Computed values

TaN (space group P6̄2m); PBE; energy relative to the WC-type phase -23.00 meV per atom